First-principles data

Within HISS, a (100) surface slab of zirconium monosulfide (about 9 Å thick, with selenium in place of the outermost sulfur) is found to have a density of states N(E) averaged over approximately E_F ± 0.2 eV of 0.512 states/eV per atom.
Hf5In (P-62m) was studied in PBEsol, where its density of states N(E) averaged over approximately E_F ± 0.4 eV equals 0.832 states/eV per atom.
Within r2SCAN, tellurium on the selenium site (site 1 of 3) in Zn₇S₄Se₃ (R3m) (1/9 substitution) is found to have a unit-cell parameter a of 3.907 Å, a c-axis lattice parameter of 67.23 Å, a doped-site bond distance d_avg, averaged over the 4 nearest neighbours of 2.569 Å and a volume change per atom of 1.220 %.
Within HSE06, iron on the chromium site in CrAu₆In (P4/mmm) (1/4 substitution) (remark: not the ground state; doubtful: the run may have ended in a false, metastable or unconverged electronic or spin state) is found to have a substitution energy E_sub of 0.53 eV.
Within PBEsol, a (101) surface slab of CaY₄Pt₅ (thickness ≈ 10 Å, indexed as {510} in the underlying cubic cell, Au substituted for the outermost Pt) is found to have a work function Φ of 3.65 eV.
TaNb₄Fe (C2/m) was studied in PBEsol, where its mean atomic volume equals 16.3 Å3/atom.
Within PBEsol, the (110) surface plane of Zr₄ZnIn (C2/m) (14.5 Å thick film) is found to have a surface energy γ of 1.72 J/m².
A 2D form of PtSe₄ was studied in N12, where its calculated electronic gap between occupied and empty levels equals 0.000 eV.
Within PBEsol, Cs₄CrTe₄ (I4̄2m) is found to have a bulk modulus B of 13 GPa.
Within HSE06, the (001) surface of MoAl2 (Cmcm) (5.5 Å film) is found to have a density of states N(E) averaged over approximately E_F ± 0.2 eV of 0.616 states/eV per atom.
Within OFR2, Co₂NiCu₃ (P3m1) is found to have a density of states N(E) averaged over approximately E_F ± 0.4 eV of 0.800 states/eV per atom, a spin polarization around the Fermi energy of -43.94 % and a largest on-site spin moment of 1.683 Bohr magnetons.
The (112̄0) surface plane of NiPtBi₂ (P3̄m1) (8.5 Å thick film) was studied in r2SCAN, where its work function Φ equals 4.37 eV.